First-principles data

a shorted capacitor of tetragonal (P4mm) PbTiO3 (001) between Pt(001) electrodes (16 cation planes thick, ending in TiO2 below and PbO above, fcc Pt strained to fit the film, abrupt single-domain model, polarized toward the top interface) was studied in LDA on r2SCAN+rVV10 geometries (remark: the same calculation in HSE06 missed its lab check), where its conduction-band offset from the electrode Fermi level (P away from the interface) equals 0.75 eV, its electron barrier height for polarization directed toward the interface equals 0.69 eV, its p-type Schottky barrier with polarisation pointing away from the interface equals 0.90 eV and its φ_Bp at the interface where P points from the film into the electrode equals 0.96 eV.

a ferroelectric Pca2_1 Hf₀.₅Zr₀.₅O₂(001) film sandwiched between Mo(110) electrodes under short-circuit conditions (8 cation planes thick, ordered alloy, bcc Mo strained to fit the film, abrupt single-domain model, polarization counted from cubic fluorite, with 1/6 O added for each outermost cation at its top interface, polarized toward the top interface) was studied in PBEsol on r2SCAN+rVV10 geometries (remark: the same calculation in HSE06 missed its lab check), where its conduction-band offset from the electrode Fermi level (P away from the interface) equals 1.40 eV, its electron barrier height for polarization directed toward the interface equals 1.30 eV, its p-type Schottky barrier with polarisation pointing away from the interface equals 2.65 eV and its φ_Bp at the interface where P points from the film into the electrode equals 2.75 eV.